At the r2SCAN level, CdO (space group Fm-3m) (+1.6% biaxial strain in the (001) plane) shows a density ρ of 7.956 g cm⁻³, a mean nearest-neighbor separation of 2.326 Å, a shortest O–neighbor distance in the first coordination shell of 2.326 Å, a distance from oxygen to the furthest atom in its first coordination sphere of 2.400 Å and a strain perpendicular to the (001) plane of -1.515 %. In the lab, unstrained CdO (halite, Fm-3m) shows a density of 8.27 g/cm³ (calculated from molar volume).
At the r2SCAN+D3(BJ) level, C10H6Br2AgI4N2 (space group No. 2) shows a density ρ of 3.378 g cm⁻³, a mean nearest-neighbor separation of 1.475 Å, a lattice parameter a of 6.685 Å, a unit-cell parameter b of 8.757 Å, a lattice constant c of 8.788 Å and an average distance from the Ag site to its 2 nearest neighbors of 2.176 Å.
At the r2SCAN level, GaMn6Sn5Zr (space group No. 187) shows a density ρ of 7.484 g cm⁻³, a mean nearest-neighbor separation of 2.790 Å, a lattice parameter a of 5.549 Å, a lattice constant c of 9.020 Å and a mean first-shell distance at the Sn site of 2.890 Å.
According to r2SCAN, In7PAs6 (space group R3m) has a density ρ of 5.420 g cm⁻³, a mean nearest-neighbor separation of 2.625 Å, a lattice parameter a of 4.301 Å, a lattice constant c of 73.67 Å and an average distance from the In site to its 4 nearest neighbors of 2.633 Å.
According to HSE06, HfSeTe (space group No. 24) has a density ρ of 5.539 g cm⁻³, a mean nearest-neighbor separation of 2.580 Å, a lattice parameter a of 6.316 Å, a unit-cell parameter b of 6.519 Å, a lattice constant c of 11.22 Å and an average distance from the Hf site to its 4 nearest neighbors of 2.617 Å.
At the PBEsol level, C3H9Br2ITe (space group C2/c) shows a density ρ of 2.827 g cm⁻³, a mean nearest-neighbor separation of 1.465 Å, a lattice parameter a of 15.84 Å, a unit-cell parameter b of 10.68 Å, a lattice constant c of 14.77 Å and a conventional unit-cell parameter β of 120.2 degrees.
According to r2SCAN+rVV10, NbPt3S8 (space group No. 12) has a density ρ of 6.648 g cm⁻³, a mean nearest-neighbor separation of 2.406 Å, a lattice parameter a of 22.55 Å, a unit-cell parameter b of 3.527 Å, a lattice constant c of 6.094 Å and a conventional unit-cell parameter β of 105.5 degrees.
According to r2SCAN, Ca3RuS6 (space group No. 167) has a density ρ of 3.110 g cm⁻³, a mean nearest-neighbor separation of 2.521 Å, a lattice parameter a of 10.26 Å, a lattice constant c of 14.55 Å and an average distance from the Ca site to its 8 nearest neighbors of 2.892 Å.
At the r2SCAN level, Pb5Sn2S7 (space group Immm) shows a density ρ of 6.811 g cm⁻³, a mean nearest-neighbor separation of 2.941 Å, a lattice parameter a of 4.192 Å, a unit-cell parameter b of 5.934 Å, a lattice constant c of 29.36 Å and an average distance from the S site to its 6 nearest neighbors of 2.966 Å.
At the r2SCAN+D3(BJ) level, C12H4N2O2 (space group P-1) shows a density ρ of 1.595 g cm⁻³, a mean nearest-neighbor separation of 1.202 Å, a lattice parameter a of 3.679 Å, a unit-cell parameter b of 7.356 Å, a lattice constant c of 16.33 Å and an average distance from the O site to its 2 nearest neighbors of 1.360 Å.
According to PBEsol, H2Mn (space group No. 225) has a density ρ of 5.513 g cm⁻³, a mean nearest-neighbor separation of 1.773 Å, a lattice parameter a of 4.094 Å and an average distance from the Mn site to its 6 nearest neighbors of 1.773 Å.
According to r2SCAN, MoO3 (space group P6/mmm) has a density ρ of 5.647 g cm⁻³, a mean nearest-neighbor separation of 1.981 Å, a lattice parameter a of 3.606 Å, a lattice constant c of 3.758 Å and an average distance from the Mo site to its 8 nearest neighbors of 2.031 Å. When MoO3 (Pnma) is measured, the density is 4.7 g/cm³ (given as relative density).
According to r2SCAN, GaPdRhTi (space group No. 216) has a density ρ of 9.319 g cm⁻³, a mean nearest-neighbor separation of 2.665 Å, a lattice parameter a of 6.154 Å and an average distance from the Ti site to its 8 nearest neighbors of 2.665 Å.
At the r2SCAN level, Hf2NbGa (space group Cmcm) shows a density ρ of 11.39 g cm⁻³, a mean nearest-neighbor separation of 2.851 Å, a lattice parameter a of 6.372 Å, a unit-cell parameter b of 9.779 Å, a lattice constant c of 4.862 Å and an average distance from the Ga site to its 12 nearest neighbors of 3.004 Å.
At the r2SCAN level, NbPdPtRh (space group No. 99) shows a density ρ of 13.43 g cm⁻³, a mean nearest-neighbor separation of 2.757 Å, a lattice parameter a of 2.794 Å, a lattice constant c of 7.878 Å and an average distance from the Nb site to its 12 nearest neighbors of 2.773 Å.
At the r2SCAN level, BiHfSc (space group No. 129) shows a density ρ of 9.938 g cm⁻³, a mean nearest-neighbor separation of 3.026 Å, a lattice parameter a of 4.290 Å, a lattice constant c of 7.851 Å and an average distance from the Bi site to its 9 nearest neighbors of 3.077 Å.
At the PBEsol level, HgPb2SSeTe (space group No. 8) shows a density ρ of 8.523 g cm⁻³, a mean nearest-neighbor separation of 2.851 Å, a lattice parameter a of 21.70 Å, a unit-cell parameter b of 4.179 Å, a lattice constant c of 7.705 Å and a conventional unit-cell parameter β of 107.8 degrees.
According to r2SCAN, AgF6LiNa (space group No. 163) has a density ρ of 3.699 g cm⁻³, a mean nearest-neighbor separation of 2.019 Å, a lattice parameter a of 5.176 Å, a lattice constant c of 9.744 Å and an average distance from the Ag site to its 6 nearest neighbors of 1.984 Å.
At the r2SCAN level, Pt5Sc (space group No. 191) shows a density ρ of 16.08 g cm⁻³, a mean nearest-neighbor separation of 2.705 Å, a lattice parameter a of 5.221 Å, a lattice constant c of 4.463 Å and an average distance from the Sc site to its 6 nearest neighbors of 3.014 Å.
According to r2SCAN, Au3Ni4 (space group C2/m) has a density ρ of 14.36 g cm⁻³, a mean nearest-neighbor separation of 2.525 Å, a lattice parameter a of 8.187 Å, a unit-cell parameter b of 3.888 Å, a lattice constant c of 6.129 Å and a conventional unit-cell parameter β of 101.8 degrees.
At the HSE06+D3 level, F4Si (space group No. 15) shows a density ρ of 2.285 g cm⁻³, a mean nearest-neighbor separation of 1.564 Å, a conventional unit-cell parameter β of 117.0 degrees and an average distance from the Si site to its 4 nearest neighbors of 1.564 Å. In the lab, F4Si (I-43m) shows a density of 2.18 g/cm³.
According to r2SCAN, AlCuScSe2Te2 (space group No. 5) has a density ρ of 4.654 g cm⁻³, a mean nearest-neighbor separation of 2.461 Å, a lattice parameter a of 7.413 Å, a unit-cell parameter b of 12.52 Å, a lattice constant c of 5.545 Å and a conventional unit-cell parameter β of 130.5 degrees.
According to r2SCAN, B2GaO6Sc (space group No. 148) has a density ρ of 4.134 g cm⁻³, a mean nearest-neighbor separation of 1.516 Å, a lattice parameter a of 4.669 Å, a lattice constant c of 14.82 Å and an average distance from the Sc site to its 6 nearest neighbors of 2.133 Å.
According to r2SCAN, Ga2MgPt4Ti (space group No. 38) has a density ρ of 13.33 g cm⁻³, a mean nearest-neighbor separation of 2.604 Å, a lattice parameter a of 7.187 Å, a unit-cell parameter b of 2.925 Å, a lattice constant c of 11.75 Å and an average distance from the Ti site to its 13 nearest neighbors of 2.845 Å.